Crystal, Symmetry, Functional, Result
Na2SrOsO5, Immm, DFT (r2SCAN), Os–O nearest-neighbor distance 1.90 Å; Na–O nearest-neighbor distance 2.30 Å; Sr–O nearest-neighbor distance 2.73 Å
SrHgGa2Cl8, R-3, r²SCAN+rVV10, Ga–Cl nearest-neighbor distance 2.12 Å; Sr–Cl nearest-neighbor distance 2.91 Å; Hg–Cl nearest-neighbor distance 3.63 Å
GaHf3, "Pm-3m, No. 221", DFT (r2SCAN), Hf–Ga nearest-neighbor distance 3.04 Å; smallest hafnium–hafnium separation d_min 3.04 Å
Na2Gd2Ti3O10, I4/mmm, DFT (r2SCAN), Ti–O nearest-neighbor distance 1.75 Å; Na–O nearest-neighbor distance 2.27 Å; Gd–O nearest-neighbor distance 2.46 Å
Y2FeRuO7, Imma, r²SCAN+U, Ru–O nearest-neighbor distance 1.93 Å; Fe–O nearest-neighbor distance 2.00 Å; Y–O nearest-neighbor distance 2.18 Å
Fr2NbBr4Cl2, I4/mmm, r²SCAN+rVV10, Nb–Cl nearest-neighbor distance 2.39 Å; Nb–Br nearest-neighbor distance 2.61 Å; Fr–Br nearest-neighbor distance 3.76 Å
AgRuSc2, "Fm-3m, No. 225", DFT (r2SCAN), Sc–Ag nearest-neighbor distance 2.85 Å; Sc–Ru nearest-neighbor distance 2.85 Å
Cs2NpI2Br4, I4/mmm, r²SCAN+rVV10, Np–Br nearest-neighbor distance 2.75 Å; Np–I nearest-neighbor distance 2.99 Å; Cs–I nearest-neighbor distance 3.98 Å
LiTa3Rh4Sb4, I-42m, DFT (r2SCAN), Rh–Sb nearest-neighbor distance 2.60 Å; Ta–Rh nearest-neighbor distance 2.60 Å; Li–Rh nearest-neighbor distance 2.82 Å
C10H9ClN2O, "P-1, No. 2", r²SCAN+rVV10, C–Cl nearest-neighbor distance 1.74 Å
TaF5, "C2/c, No. 15", r²SCAN+rVV10, Ta–F nearest-neighbor distance 1.87 Å
Ni4Mg8Y, "I4/mmm, No. 139", DFT (r2SCAN), Mg–Ni nearest-neighbor distance 2.67 Å; Y–Mg nearest-neighbor distance 3.08 Å
Ga2Au4MgY, "R-3m, No. 166", DFT (r2SCAN), Au–Ga nearest-neighbor distance 2.68 Å; Mg–Au nearest-neighbor distance 2.74 Å; Y–Au nearest-neighbor distance 3.01 Å
C12H16O3, "P-1, No. 2", r²SCAN+rVV10, H–O nearest-neighbor distance 0.97 Å; C–H nearest-neighbor distance 1.08 Å; C–O nearest-neighbor distance 1.23 Å; smallest carbon–carbon separation d_min 1.38 Å
HfCrAgS4, "P2, No. 3", DFT (r2SCAN), Cr–S nearest-neighbor distance 2.43 Å; Hf–S nearest-neighbor distance 2.49 Å; Ag–S nearest-neighbor distance 2.57 Å
PdCo2Se6, "C2/m, No. 12", r²SCAN+rVV10, Co–Se nearest-neighbor distance 2.35 Å; Pd–Se nearest-neighbor distance 2.49 Å
K2HoScS4, P2/m, DFT (r2SCAN), Sc–S nearest-neighbor distance 2.63 Å; Ho–S nearest-neighbor distance 2.72 Å; K–S nearest-neighbor distance 3.13 Å
Mg3CaBa4, "Pmmm, No. 47", DFT (r2SCAN), Ba–Mg nearest-neighbor distance 3.72 Å; Ba–Ca nearest-neighbor distance 3.87 Å
ZrScY2Sb4, "P2/m, No. 10", r²SCAN+rVV10, Sc–Sb nearest-neighbor distance 2.94 Å; Zr–Sb nearest-neighbor distance 2.94 Å; Y–Sb nearest-neighbor distance 3.06 Å
Ni4Nb3As4, "Pm, No. 6", DFT (r2SCAN), Ni–As nearest-neighbor distance 2.29 Å; Nb–As nearest-neighbor distance 2.53 Å
C12H6N4O2Zn, "Pc, No. 7", r²SCAN+rVV10, C–H nearest-neighbor distance 1.08 Å; C–O nearest-neighbor distance 1.27 Å; smallest nitrogen–nitrogen separation d_min 1.29 Å; C–N nearest-neighbor distance 1.34 Å; smallest carbon–carbon separation d_min 1.37 Å; Zn–O nearest-neighbor distance 1.95 Å
Ru5MnHf6, "Immm, No. 71", DFT (r2SCAN), Hf–Mn nearest-neighbor distance 2.75 Å; Hf–Ru nearest-neighbor distance 2.77 Å
PtCaGe2, "Immm, No. 71", DFT (r2SCAN), smallest germanium–germanium separation d_min 2.41 Å; Pt–Ge nearest-neighbor distance 2.50 Å; Ca–Ge nearest-neighbor distance 3.02 Å; Ca–Pt nearest-neighbor distance 3.24 Å
LuOBr, "P4/nmm, No. 129", r²SCAN+rVV10, Lu–O nearest-neighbor distance 2.17 Å; Lu–Br nearest-neighbor distance 3.11 Å
InScSr, "P4/nmm, No. 129", DFT (r2SCAN), Sc–In nearest-neighbor distance 2.97 Å; Sr–In nearest-neighbor distance 3.41 Å
CaPb2CdTe4, P2/m, r²SCAN+rVV10, Cd–Te nearest-neighbor distance 3.08 Å; Ca–Te nearest-neighbor distance 3.14 Å; Pb–Te nearest-neighbor distance 3.21 Å
ScY14La, "P4/mmm, No. 123", DFT (r2SCAN), Y–Sc nearest-neighbor distance 3.56 Å; smallest yttrium–yttrium separation d_min 3.57 Å; La–Y nearest-neighbor distance 3.62 Å
Sn4PdNi3Sr2, "P-4m2, No. 115", DFT (r2SCAN), Ni–Sn nearest-neighbor distance 2.58 Å; Pd–Sn nearest-neighbor distance 2.63 Å; Sr–Ni nearest-neighbor distance 3.41 Å
Ta2SnMg2O8, "C2/c, No. 15", DFT (r2SCAN), Ta–O nearest-neighbor distance 1.84 Å; Mg–O nearest-neighbor distance 1.99 Å; Sn–O nearest-neighbor distance 2.41 Å
AcAgSe2O8, "P-1, No. 2", DFT (r2SCAN), Se–O nearest-neighbor distance 1.64 Å; Ag–O nearest-neighbor distance 2.48 Å; Ac–O nearest-neighbor distance 2.62 Å
Sn2CaCl6, "P2_1/c, No. 14", r²SCAN+rVV10, Sn–Cl nearest-neighbor distance 2.65 Å; Ca–Cl nearest-neighbor distance 2.74 Å
K5HF4, "C2/m, No. 12", DFT (r2SCAN), K–F nearest-neighbor distance 2.65 Å; K–H nearest-neighbor distance 2.72 Å